At the binary-encounter-Bethe (BEB) theory on Hartree-Fock orbitals with an ωB97M-V threshold level, gaseous TiCl4(NMe3) (name: tetrachloro(trimethylamine)titanium) (remark: not checked against measurements) shows a total EI cross section (12 eV) of 0.255 Å² and a total EI cross section (15 eV) of 2.22 Å².

At the HSE06 ΔSCF on r²SCAN+rVV10 geometries level, a C atom (in a molecule with no bond to the surface; bonded to N and 3 C) of intact adsorbed tBuNHNH2 on α-cristobalite SiO2(101) surface with 4.9 single silanol groups per nm² (coverage 0.61 per nm²) (remark: not checked against measurements) shows a core-level C 1s binding-energy shift (relative to C bonded to N and 3 C in gaseous tBuNHNH2) of 0.82 eV.

According to r2SCAN meta-GGA, the point defect F(i) in MgO2Zn (space group Pmc2_1, no. 26) (an ordered alloy) (remark: the guest may have taken a host atom's site) has a fluorine Bader net charge at a total defect charge of +1 of -0.88 e.

According to HSE06 hybrid DFT, a Si vacancy with added H near the interface of Si3N4 on Si(001) (3.8 Å into the Si from interface 1) (remark: one site in one model; shallow levels aren't counted; the passivant doesn't stay bonded at the defect; includes a wider rearrangement of the stack; a broken-symmetry spin state) has a thermodynamically stable charge state with the Fermi level at the Si valence band maximum of 1 e and a q(EF = EC), Si of -2 e.

At the r²SCAN with HSE06 band edges level, the point defect Se(O) in lead zirconate (space group Pbam, no. 55) (on the 4f site with 2 Zr neighbours at a mean 2.05 Å, in the growth that favours it most, with chemical potentials relative to the elements of -0.32 eV for Se and -1.47 eV for O) (remark: an unsure finite-size correction; a lower state may be missing; not checked against measurements) shows an E_form at the VBM (q = +6) of -3.67 eV.

According to r2SCAN meta-GGA, the point defect Na(Hf) in monoclinic hafnium oxide (charge -3, C1 symmetry, atom: the defect's Na, with 7 O as neighbours) has an Einstein wavenumber ν̃_E in the stiffest direction with the remaining atoms held fixed of 294 1/cm, an Einstein-oscillator wavenumber ν̃_E for one atom vibrating along its second-stiffest axis in an otherwise rigid lattice of 282 1/cm and a ν̃_E (softest axis, all other atoms fixed) of 250 1/cm.

According to r²SCAN+rVV10, a shorted thin-film capacitor of wurtzite-structured Ga0.67Sc0.33N(0001) with Al-terminated RuAl(001) as top and bottom electrodes (8 cation planes thick, ordered alloy with zigzag chains of the rarer cation, CsCl-type RuAl strained to fit the film, abrupt single-domain model, at the interface that the polarization points toward) (remark: not checked against measurements) has a distance between the film's outermost cation plane and the first electrode plane of 2.33 angstrom, an electrode rumpling (first atomic layer) of 0.44 angstrom, a total Bader charge in the interface-side half of the electrode slab of 2.07 e/nm², a Bader atomic charge averaged over the film's outermost N atoms of -1.68 e and a height of the film's outermost N atom relative to its last cation plane of -0.12 angstrom.

According to ωB97X-D3(BJ), the gas-phase ligand exchange HfHI3 + AlH3 → HfH2I2 + AlH2I has a length of the first reactant's hafnium–iodine bond undergoing reaction of 2.64 angstrom, a Hf–I Mayer bond order in the first reactant (reacting bond) of 1.23, an atomic charge of Hf in the first reactant from Hirshfeld population analysis of 0.46 e, an Al–H interatomic distance for the bond undergoing reaction in the second reactant of 1.59 angstrom, a Mayer bond order of the reacting Al-H bond in the second reactant of 0.95 and a net atomic charge of Al in the second reactant from Hirshfeld analysis of 0.49 e.

According to HSE06 hybrid DFT, the (Ga(Zn) + Li(Zn)) complex in IGZO (space group P2/m, no. 10) (Ga and Zn ordered in rows, charge +1, spin 1/2, about C1 symmetry, nucleus: In with 6 O at 2.15 to 2.26 Å, 3.11 Å from the atom with the most spin) (remark: the isotropic part lacks core polarization) has a smallest-magnitude principal component of the indium-115 hyperfine interaction of -15.1 MHz, a ¹¹⁵In A-tensor principal component (middle in magnitude) of -15.5 MHz and a largest-magnitude principal value of the ¹¹⁵In hyperfine tensor of -16.9 MHz.

At the r2SCAN meta-GGA level, polar Pca2₁ ZrO2 containing Y on 12.5% of cation sites together with compensating O-site vacancies on 3.12% of O sites (clamped to the polar phase's (111) plane at +2% biaxial strain, in its own lowest orientation, one quasi-random Zr28Y4O62 cell) (remark: not checked against measurements; the polar phase is strongly distorted; a more distorted form of the stress-free polar phase is lower; the best-oriented polar phase is strongly distorted) shows a ΔE vs. polar Pca21 film of 0.0 meV per formula unit.

At the r²SCAN-D4//ωB97X-D3(BJ) level, the gas-phase dissociative ionization e⁻ + IrCp(vtms)(CO) → Ir(vtms)(CO) + Cp⁺ + 2 e⁻ (vtms: vinyltrimethylsilane) (remark: not checked against measurements) shows a 0 K thermochemical limit for the reaction of 12.12 eV.

According to r2SCAN meta-GGA, a Zn atom (bonded to 4 O; 3.51 Å from the defect) at interstitial H (charge +1; as a hydroxyl; nearest metals In at 2.6 Å, Ga at 2.7 Å, In at 2.7 Å, In at 2.9 Å and In at 3.0 Å) in amorphous 3:1:1 indium-gallium-zinc oxide (remark: such values missed their lab check; a learned potential made the glass; the sign means little, as η is near 1) has a nuclear quadrupole coupling constant C_Q of ⁶⁷Zn of -26.3 MHz and a η (EFG) of 0.95.

According to one-shot HSE06 on r²SCAN+rVV10 orbitals and geometries, a free-standing (001) film of 6 cation layers cut from monoclinic (P21/c) ZrO2 (2×1 cell, bare, doped with 2 Y for Zr and 1 O vacancy per 54 Å² cell, dopants in the second cation layer) (remark: the same calculation in r2SCAN+rVV10 missed its lab check; includes a lasting rearrangement of the host; the doped film is only metastable with the dopants in the middle) has an Y segregation energy relative to the slab centre (negative if favourable) of -0.622 eV per Y.

At the RPBE level, grain-boundary diffusion of Cu along the Σ11 (332)[1-10] symmetric tilt boundary of fcc Al (remark: the same calculation in r2SCAN missed its lab check) shows an energy difference between substitutional Cu and the most stable state of Cu there of 0.17 eV, an energy of the Cu–vacancy pair on the Al lattice sites above the Cu ground-state configuration there of 0.43 eV and a ΔE_int for Cu (interstitial or interstitialcy, relative to the most stable Cu state there) of 0.00 eV.

According to DD-r²SCAN, Mg on Si's site next to Si on N's site in β-Si3N4 (space group P63/m) (on the N site with 3 Si neighbours at a mean 1.73 Å, net spin 1 μB at charge +2 and 0 μB at charge +1, in a metastable form at charge +2) (remark: such values missed their lab check) has a PL band width W(0 K) for electron capture by the +2 state of 0.70 eV and a full width at half maximum of the emission band at 0 K for hole capture at charge +1 of 0.61 eV.

At the r2SCAN meta-GGA level, an In atom (bonded to 5 O; 3.74 Å from the defect) at an O vacancy (charge 0; the missing O was bonded to 1 In, 1 Ga and 2 Zn; nearest metals Ga at 1.5 Å, Zn at 1.7 Å, Zn at 2.1 Å, In at 2.4 Å and Zn at 3.4 Å) in amorphous In-Ga-Zn oxide (In:Ga:Zn = 4:2:3) (remark: not checked against measurements; a learned potential made the glass; with the core hole its sign may differ) shows an initial-state In 1s core-level binding energy shift relative to the In average in the defect-free film of 0.26 eV and an initial-state In 1s core-level binding energy shift relative to the same atom in the defect-free structure of 0.15 eV.

At the r2SCAN meta-GGA level, an O atom (bonded to 3 Ga; 2.57 Å from the defect) at interstitial H (charge +1; as a hydroxyl; nearest metals Zn at 2.3 Å, In at 2.6 Å, Ga at 2.8 Å, Zn at 2.9 Å and Ga at 2.9 Å) in amorphous In-Ga-Zn oxide (In:Ga:Zn = 1:3:2) (remark: such values missed their lab check; a learned potential made the glass; includes a lasting rearrangement of the glass) shows a C_Q(¹⁷O) of 5.51 MHz and a η (EFG) of 0.28.

According to PBEsol ΔSCF on HSE06 geometries, an O atom (bonded to 1 Si at 1.64 Å and 2 Hf at 2.14 to 2.20 Å; 2.4 Å from the defect's centre; 0.6 Å into the amorphous SiO2 from the SiO2/HfO2 interface nearest the channel's upper face) at an O vacancy (charge 0; 1.5 Å into the amorphous HfO2 from the SiO2/HfO2 interface nearest the channel's upper face) in a stack of HfO2-on-SiO2 dielectric stack on the (110) surface of silicon (remark: atoms' shifts narrowly missed their lab check; one small model of the interface) has an O 1s CLS vs. the average BE in the interior of the defect-free a-SiO2 layer atop the channel of -0.20 eV, an initial-state component of the O 1s BE shift with respect to the mean line in the undefected amorphous SiO2 on the channel's upper face of 0.50 eV and a final-state part of the O 1s CLS referenced to the defect-free amorphous SiO2 mean line on the channel's upper face of -0.70 eV.

At the r²SCAN molecular dynamics level, the recoil ejection of NH3 from the surface of (100) surface of TiN, initially bare, with 11.2 hydrogen atoms added per square nanometer (kick along the outward normal to the group NH3 as a whole, which has 1 N-Ti bond to the surface and whose N lies 0.49 Å below the highest atom, 0.71 nm² cell at 0 K) (remark: not checked against measurements) shows an estimated outward kinetic energy of the ejected NH3 after a recoil of 1.191 eV of 0.07 eV and an estimated outward kinetic energy of the ejected NH3 after a recoil of 1.944 eV of 0.78 eV.

At the transition-state theory on r²SCAN+rVV10 level, the reaction Si-O + H2S → Si-SH + H-O of one molecule with one Si-O bond in amorphous SiOCN containing 11 atomic percent hydrogen (modeled as Si40O40N18C10H14) (at one 1.66 Å bond picked as typical, with the attacked Si bonded to 2 O, 1 N and 1 C, and the leaving O to 2 Si at an angle of 120° to the bond) (remark: not checked against measurements; the glass is a bond-switching model; rough, as the saddle's unstable mode wasn't resolved; the attacked bond doesn't fully break; no tunnelling or back reaction) shows a log10(A/s⁻¹) at 900 °C (ZPE term included in A) of 12.3.

According to r²SCAN with HSE06 band edges, the point defect Ba(Sr) in orthorhombic strontium bismuth tantalate (space group Cmc2_1, no. 36) (in the growth that favours it most, with chemical potentials relative to the elements of -5.74 eV for Ba and -6.1 eV for Sr) (remark: not checked against measurements) has an E_form at the VBM (q = 0) of 0.14 eV and a defect formation enthalpy with the Fermi energy at midgap of 0.14 eV.

According to TASK on r²SCAN+rVV10 geometries, Sb-doped 2H-WSe2 (P63/mmc) with 1% of Se sites substituted (3.2×10²⁰ cm⁻³) (bulk layered crystal, periodic array of neutral dopants, at the undoped r2SCAN+rVV10 lattice, no spin-orbit coupling) (remark: not checked against measurements) has a shift of the valence band maximum on doping, referenced to the host atomic cores of 0.040 eV, a spectral weight retained by the valence band edge of 97 %, a fraction of the valence band edge state on antimony of 1.7 %, a CBM shift upon doping, with host-core alignment of 0.008 eV, an unfolded spectral weight of the conduction band minimum of 99 % and a proportion of the CBM wavefunction residing on Sb of 0.2 %.

According to DD-RSH-CAM, the point defect W(i) in B-niobium pentoxide (remark: the guest may have taken a host atom's site) has a nearest-neighbour W–O distance, charge state +6 of 1.81 angstrom, a nearest-neighbour W–O distance, charge state +5 of 1.80 angstrom and a nearest-neighbour W–O distance, charge state +4 of 1.81 angstrom.

According to ωB97M-V//ωB97X-D3(BJ), the gas-phase protolysis TaH3Cp2 + PH3 → TaH3(PH2)Cp + CpH (remark: this method missed its lab check on activation energies) has a ΔH‡ (298 K, singlet path, vs. separated reactants) of 240.3 kJ/mol.